[DFT-r2SCAN] Sc₃ZrCu₂ (space group P4/mmm, tetragonal), (001) plane strained biaxially by -2.4%: electronic density of states near the Fermi level (within about 0.2 eV) = 0.851 states/eV per atom, E_strain = 10.42 meV atom⁻¹, mean in-plane stress σ_∥ (positive = tensile) = -3.529 GPa
[DFT-PBEsol] PdNiCuGa (space group I4̄m2, tetragonal): Debye temperature from elastic constants = 363.5 K
[DFT-r2SCAN] Na2Tl2Se5S (space group Cm) (remark: doubtful: it relaxed to a cell whose proportions differ from the given one's by over 8%): B_0 = 19 GPa
[DD-PBE0] Al₂BP₃ (space group P3m1, trigonal), (0001) plane strained biaxially by -1%: computed band gap E_g = 1.52 eV
[DFT-PBEsol] Mg3TiRh4 (space group P4/mmm): E_form = -0.61 eV per atom
[PET-OMat-S (machine-learned potential)] HgYAuGa (space group F4̄3m, cubic), same cell size and shape as MgYAuGa: lowest optical phonon frequency at Γ (imaginary shown as negative) = 83.15 cm^-1
[DFT-r2SCAN] Na2GeBr2Cl2 (space group Cmmm), +2% uniaxial strain along [010]: unit-cell parameter a = 7.884 Å, unit cell dimension b = 12.13 Å, c lattice constant = 3.973 Å, crystallographic density D_x = 3.053 g/cm^3, average nearest-neighbor distance = 2.770 Å, min. Br–1NN distance = 2.813 Å
[HSE12s+SOC] LaRh₃Al₂ (space group P6/mmm, hexagonal): computed band gap E_g = 0.00 eV